Computed values

compound; space group; case; theory; remark; result
OH-terminated amorphous Al2O3 (7.2 OH nm⁻²); -; Zr atom (bonded to 4 N, and to O of the surface) of intact adsorbed Zr(NEtMe)4, coverage 0.45 × 10¹⁴ cm⁻²; PBEsol ΔSCF on r2SCAN+rVV10 geometries; "its lab check passed, but had no case like this; one small patch, and a learned potential made the glass; the surface is metastable, as it has a lower form; its calibration, in a metal, may not carry over; at best metastable, as a reacted form is lower; a bond of the surface opens; less sure for a transition metal in a compound"; core-level Zr 3d5/2 binding energy (from the vacuum level of the adsorbate-free surface, calibrated to one measured line) 185.60 eV
wurtzite ZnO; #186; substitutional Ag on the Zn site paired with substitutional Na on the Zn site, charge 0, spin 1, about Cs symmetry, nucleus: Zn with 4 O at 1.95 to 2.01 Å, 3.25 Å from the atom with the most spin, mean of 2 alike; DFT-HSE06; -; "quadrupole coupling eQVzz/h of ⁶⁷Zn 12.0 MHz; field-gradient asymmetry η 0.36; net spin on the atom (in its Voronoi cell) 0.006 electrons; net s spin on the atom (in its PAW sphere) -0.003 electrons; net p spin on the atom (in its PAW sphere) -0.002 electrons; net d spin on the atom (in its PAW sphere) 0.011 electrons"
Ru substituting for Ni at the Σ5 (210)[001] symmetric tilt grain boundary in fluorite NiSi2; -; one solute atom per 1.30 nm²; DFT-r2SCAN; "not checked against measurements; the cut leaves faces that lie above the crystal's plain ones"; "Rice-Wang change in the work of separation per solute atom (negative if embrittling) (solute at its most stable site on either fracture surface) 0.76 eV; change in the work of separation per area (solute at its most stable site on either fracture surface) 0.09 J/m²; free-surface segregation energy from a substitutional site in bulk NiSi2 (negative if bound) (solute at its most stable site on either fracture surface) 0.43 eV"
the aqueous equilibrium [TiO(C2H5NO2)(H2O)4]²⁺ + C2H5NO2 ⇌ [TiO(C2H5NO2)2(H2O)3]²⁺ + H2O; -; ligand, in any protonation state: glycinate; PBE0-D3(BJ)/SMD//B3LYP-D4 with no outer waters; not checked against measurements, and ωB97M-V/SMD's mean absolute error on binding constants is 9.3 log units; log10 of the equilibrium constant at 25 °C 7.8
overall reaction WCl5(g) + (5/2) Al(CH3)3(g) → W(s) + (5/2) Al(CH3)Cl2(g) + (5/2) C2H6(g); -; -; CCSD(T) with measured sublimation enthalpies; -; reaction enthalpy at 298 K -7.04 eV
4H-SiC; -; substitutional Ge on the Si site paired with substitutional vanadium on the Si site, 4H polytype, charge 0, spin 1/2, on the hexagonal site of Si and the quasi-cubic site of Si, about Cs symmetry, nucleus: Si with 4 C at 1.86 to 1.89 Å, 3.09 Å from the atom with the most spin, mean of 2 alike; DFT-HSE06; -; "net spin on the atom (in its Voronoi cell) 0.007 electrons; net s spin on the atom (in its PAW sphere) 0.003 electrons; net p spin on the atom (in its PAW sphere) 0.004 electrons"
solution-phase oxidation by HO2⁻ of the Si–Ge linkage in Si(OH)F2–GeH3 (a cluster mimicking SiGe, with water as solvent); -; extra explicit H2O: 3, etchant: 1 mol/L, reaction type: multistep oxidation; PBE0-D3(BJ)/SMD//B3LYP-D4; "this method missed its lab check; another of the molecules may react from a side branch more easily; rough, as its top isn't a saddle; ωB97M-V's barriers for Ge and SiGe are far above those from measured etch rates"; "Gibbs energy barrier at 25 °C (largest rise from the reactants or any minimum reached first) 47.3 kJ/mol; log10 of the Eyring rate per bond in s⁻¹ (25 °C, 1 mol/L of etchant) 4.5"
nitrided SiO2 on the (0001) and (000-1) faces of 4H-SiC; -; "Si atom (bonded to 2 O at 1.64 to 1.66 Å, 1 N at 1.80 Å and 1 Si at 2.58 Å; 1.5 Å from the defect's centre; 2.6 Å into the amorphous SiO2 from the interface at the Si face (0001) of 4H-SiC) at an O vacancy (charge 0; 3.9 Å into the amorphous SiO2 from the interface at the Si face (0001) of 4H-SiC) in a stack"; r2SCAN ΔSCF on HSE06 geometries; "atoms' shifts narrowly missed their lab check; one small model of the interface; the frozen core made Si's shifts 12% too large in test molecules; includes this model's interface dipole"; core-level Si 2p binding-energy shift (relative to the mean line inside the 4H-SiC without the defect) 1.51 eV
vacant N site near the boundary between Si3N4 and GaN(1-100); -; at a depth of 0.5 Å in the GaN from interface 2, with 3 Ga + 1 Si as nearest neighbors; DFT-HSE06; "one site in one model; this method missed its lab check"; isotropic Ga-69 hyperfine coupling of the atom with the most spin (charge state 0) 814.1 MHz
amorphous sp²-bonded BN; -; reaction B-N + HBr → B-Br + H-N of one molecule with one B-N bond, mean over 3 typical bonds; r2SCAN+rVV10; "this method missed its lab check on reaction energies; the glass is a bond-switching model; many such bonds gave no path; at some sites the attacked bond doesn't fully break"; reaction energy (from the free gas and the empty glass, negative if favourable) 1.39 eV
SrTiO3 in the amorphous state; -; reaction Sr-O + NH3 → Sr-NH2 + H-O of one molecule with one Sr-O bond, one site picked for a low TS, d(Sr–O) = 2.41 Å, CN(attacked Sr) = 7 O, CN(leaving O) = 2 Ti + 1 Sr, angles to the bond at O = 106°, 159°; rev-vdW-DF2 on r2SCAN+rVV10 geometries; "the same calculation in r2SCAN+rVV10 missed its lab check on reaction energies; a learned potential made the glass; other bonds change too; the search is unsure in glasses with a metal; the attacked bond doesn't fully break"; reaction energy (from the free gas and the empty glass, negative if favourable) 0.41 eV
reaction ScCp2Cl(g) + 5/2 Si2Cl6(g) → ScSi(s) + 4 SiCl4(g) + 5 C2H2(g); -; -; optB88-vdW//rev-vdW-DF2; this method missed its lab check, putting depositions too far uphill; "electronic reaction energy 12.10 eV; reaction free energy with each gas at 1 bar (200 °C) 7.57 eV; reaction free energy with each gas at 1 bar (300 °C) 6.75 eV; reaction free energy with each gas at 1 bar (400 °C) 5.92 eV"
adsorbate-free Ir(111); -; reaction WF6 → WF5* + F* (dissociative adsorption), periodic surface cell, 1.02 nm²; r2SCAN+rVV10; the saddle may be that of another motion; "zero-point correction to the activation barrier (from the adsorbed state) -0.01 eV; zero-point correction to the transition-state energy (relative to the separated reactants) -0.01 eV"
anation of [Ti(H2O)6]³⁺ by H2PO4⁻ in aqueous medium to yield [Ti(H2PO4)(H2O)5]²⁺ and H2O; -; ligand, in any protonation state: phosphate; ωB97M-V/SMD//B3LYP-D4 with 12 explicit outer waters; "this method missed its lab check; the method's mean absolute error on like measurements is 2.5 log units"; "log10 of the binding constant at 25 °C 0.7; standard Gibbs energy of reaction at 25 °C -3.8 kJ/mol"
tetragonal P42/nmc ZrO2 with Pr substituting 12.5% of the cation sites and charge-compensating vacancies on 3.12% of the O sites; -; zero external stress, random alloy modelled by one Zr28Pr4O62 SQS; r2SCAN+rVV10; -; "mean Bader charge of Pr 2.23 e; mean Bader charge of Zr 2.69 e; mean Bader charge of O -1.36 e"
reaction Al(C2H5)(acac)* → Al(acac)* + C2H5* on Al-terminated Ni2Al3(10-11); -; acac: acetylacetonate; harmonic transition-state theory on RPBE//rev-vdW-DF2; the saddle has no imaginary mode on a rigid slab; "log10 of the forward rate constant in s⁻¹ (200 °C) 1.1; log10 of the forward rate constant in s⁻¹ (300 °C) 2.9; log10 of the forward rate constant in s⁻¹ (400 °C) 4.2; log10 of the backward rate constant in s⁻¹ (300 °C, per site at unit coverages) 6.5"
α-cristobalite SiO2 (101) with a trimethylsiloxy grafting density of 2.4 nm⁻² and a surface OH density of 2.4 nm⁻²; -; "surface O atom (bonded to H and Si, and to Al of the adsorbate; 3.4 Å below the adsorbate-free surface's top heavy atom) beside intact adsorbed AlMeCl2, coverage 0.61 × 10¹⁴ cm⁻²"; r2SCAN on r2SCAN+rVV10 geometries; one of several forms of this termination; "Bader charge of O (ground state) -1.54 e; Bader charge of O (with the core hole, counting its charge) -0.96 e"
gallium zinc oxide (amorphous, 2 Ga per 1 Zn); -; "Ga atom (neighbours O at 1.88, 1.93 and 1.97 Å; H at 1.84 Å; nearest metal Ga at 2.93 Å; 1.84 Å from the defect) with the most spin in its sphere at an O vacancy with one H 3.0 Å away (charge 0; as H on metal; the missing O was bonded to 2 Ga and 2 Zn; the metals nearest to the vacant site are Ga at 1.9 Å, Zn at 2.1 Å, Ga at 2.1 Å, Zn at 3.2 Å and Ga at 3.2 Å)"; LAK on r2SCAN geometries; "a learned potential made the glass; this form is never the stable one in HSE06"; "net s spin on the atom (in its PAW sphere) 0.121 electrons; net p spin on the atom (in its PAW sphere) 0.102 electrons; net d spin on the atom (in its PAW sphere) 0.003 electrons"
rock-salt MgO with 1 Sc in place of Mg and 1 N in place of O in a 16 f.u. cell; -; lowest-energy ordering found, stress-free, I4mm symmetry, pseudocubic a ≤ b ≤ c, single-domain clamped crystal at 0 K; r2SCAN+rVV10 with PBEsol's Born charges and ε∞; "not checked against measurements; r2SCAN+rVV10 misses the rise in permittivity seen in real (Be,Mg)O films"; "permittivity between fields of ±1 MV/cm (along c) 11.0; polarization induced by 1 MV/cm (along c) 0.88 μC/cm²; energy density stored at 1 MV/cm (along c) 0.44 J/cm³"
gas-phase abstraction Al(CH3CH(CH3)O)(CH3)2 + F → Al(CH3CH(CH3)O)(CH2)(CH3) + HF; -; -; ωB97X-D3(BJ); -; "Hirshfeld charge on the Al in the first product 0.58 e; F-H distance (new bond in the second product) 0.93 Å; F-H Mayer bond order (new bond in the second product) 0.97; Hirshfeld charge on the F in the second product -0.22 e"
acid dissociation [Au(HSO4)(H2O)3]²⁺ ⇌ [Au(HSO4)(OH)(H2O)2]⁺ + H⁺ in water; -; ligand, in any protonation state: sulfate; r2SCAN-D4/SMD//B3LYP-D4 with no outer waters and a literature proton hydration energy; "the same calculation in ωB97M-V/SMD missed its lab check; the method's mean absolute error on like measurements is 4.0 log units"; pKa at 25 °C -17.5
reaction Ru(cyclo[CH2CHCHCHCHCH])(PhEt)* → Ru(PhEt)* + cyclo[CH2CHCHCHCHCH]* on Ru(0001); -; PhEt: ethylbenzene; harmonic transition-state theory on RPBE//rev-vdW-DF2; only an estimate, as no saddle converged; log10 of the backward rate constant in s⁻¹ (300 °C, per site at unit coverages) -2.5
the transition state of the gas-phase ligand exchange ZrHCl3 + SiH4 → ZrH2Cl2 + SiH3Cl; -; singlet path; ωB97X-D3(BJ); -; "Zr-Cl distance (breaking bond) 2.57 Å; Zr-Cl Mayer bond order (breaking bond) 0.52; Si-H distance (breaking bond) 1.66 Å; Si-H Mayer bond order (breaking bond) 0.50; Zr-H distance (forming bond) 1.95 Å; Zr-H Mayer bond order (forming bond) 0.42"
bare (001) surface of monoclinic HfO2; -; "etch step *HfCl + HCl(g) → *HfCl-Cl + H (on 1 O), where Cl is shared with Hf (HCl splitting its H-Cl bond; once the site has reacted with 1 HCl), 1.06 nm^2 surface supercell"; transition-state theory on ωB97M-V//r2SCAN+rVV10; "not checked against measurements; the surface is metastable, as it has a lower form"; "log10 of the rate of crossing the barrier in s⁻¹ (from the gas at 1 Torr, per free site, 250 °C) 4.0; log10 of the rate of crossing the barrier in s⁻¹ (from the gas at 1 Torr, per free site, 600 °C) 3.4; log10 of the rate constant of crossing the barrier in s⁻¹ (from the adsorbed state, 25 °C) 10.3; log10 of the rate constant of crossing the barrier in s⁻¹ (from the adsorbed state, 250 °C) 10.9; log10 of the rate constant of crossing the barrier in s⁻¹ (from the adsorbed state, 600 °C) 11.3"
ordered Mg0.5Zn0.5Se; #115; substitutional vanadium on the Mg site, chemically ordered alloy; DFT-HSE06; this method missed its lab check; "highest stable charge 1 e; lowest stable charge 0.00 e"
polar orthorhombic Hf0.5Zr0.5O2 (Pca2₁) with C on 1.56% of anion sites, charge-compensated by vacancies on 1.56% of O sites; -; at zero stress, one Hf16Zr16CO62 SQS realization, spatially uniform switching, roles of polar and spacer layers exchanged; DFT-r2SCAN; "the same calculation in r2SCAN+rVV10 missed its lab check; real films switch at far lower fields"; "intrinsic coercive field from the path's steepest slope (forward) 9.4 MV/cm; intrinsic coercive field from the path's steepest slope (backward) 8.2 MV/cm"
β-phase Ga2O3 (010) facet with a hydroxyl layer of 5.8 terminally bound and 5.8 bridge-bonded OH per nm²; -; "surface O atom (bonded to H and Ga, and to Ga of the adsorbate; donating an H bond to O; 0.5 Å below the adsorbate-free surface's top heavy atom; one of 2 alike) beside the adsorbed product of the step O-H* + O-GaMe2* → (O)2GaMe* + CH4 (earlier: GaMe3 binds at O-H and loses Me as CH4), coverage 0.73 × 10¹⁴ cm⁻²"; r2SCAN+rVV10; the product may have lower forms; "bond length O-H 0.97 Å; bond length O-Ga 1.90 Å; bond length O-Ga (to the adsorbate) 2.02 Å; hydrogen-bond length from H to its acceptor (donated to O) 1.96 Å"
the reaction Mo(NH3)I2* → Mo(NH3)I* + I* on Mo/N-terminated β-Mo2N(001); -; -; harmonic transition-state theory on optB88-vdW//rev-vdW-DF2; "the same calculation in rev-vdW-DF2 missed its lab check on barriers; the saddle has no imaginary mode on a rigid slab; the saddle is mainly another motion than the bond's breaking"; "log10 of the forward rate constant in s⁻¹ (200 °C) 12.4; log10 of the forward rate constant in s⁻¹ (300 °C) 12.4; log10 of the forward rate constant in s⁻¹ (400 °C) 12.5; log10 of the backward rate constant in s⁻¹ (300 °C, per site at unit coverages) 9.4"
ordered Hf0.5Zr0.5O2; #7; substitutional Y on the Hf site paired with a missing O atom, atomically ordered alloy, global-minimum geometry for each charge state q; DFT-r2SCAN; not checked against measurements; relaxation volume (charge 0) 4.8 Å³
reactant complex of the gas-phase oxidative addition Cu(acac) + SiH2Cl2 → Cu(SiH2Cl)(acac)Cl; -; "singlet; acac: acetylacetonate"; ωB97X-D3(BJ); -; "Si-Cl distance (bond that the reaction breaks) 2.17 Å; Si-Cl Mayer bond order (bond that the reaction breaks) 0.86; Cu-Si distance (bond that the reaction forms) 3.23 Å; Cu-Si Mayer bond order (bond that the reaction forms) 0.00; Cu-Cl distance (bond that the reaction forms) 2.23 Å; Cu-Cl Mayer bond order (bond that the reaction forms) 0.54"
interstitial F at the coincidence interface of Si-terminated NiSi2(111) with O-terminated α-quartz SiO2(0001); -; A = 0.88 nm² per solute, coincidence lattice of 7:4 surface meshes, azimuthal rotation 19.1°, SiO2 strained by 2.4% and 2.4%; DFT-PBEsol; "not checked against measurements; an idealized interface, with no sites tried inside the SiO2; the partner has distorted"; segregation energy from an interstitial site in bulk NiSi2 (negative if bound) (most stable site) -3.46 eV
SiH3(NiPr2) on clean β-Si3N4(0001); -; coverage 0.67 × 10¹⁴ cm⁻², molecular state; r2SCAN+rVV10; "the surface is metastable, as it has a lower form; at best metastable, as a reacted form is lower in r2SCAN+rVV10"; "deformation energy of the surface 0.22 eV; deformation energy of the adsorbate 0.44 eV; interaction energy of the deformed adsorbate and surface -2.45 eV; nonlocal dispersion term of the adsorption energy -0.58 eV"